Simulation summary

Calculations on the (010) surface of Ag8PtIn7Te8Se8 (space group P1) with r²SCAN+rVV10 yield a specific surface energy of 0.56 J/m².